Calculated properties

PBEsol+D3(BJ) run on theta-Al2O3 [C2/m], (100) surface, 11.5 Å film finished: computed minimum direct energy gap = 4.596 eV [lab value: bulk Al2O3 (hR10, R-3c): band gap 8.7 eV (ceramic, >99% purity)]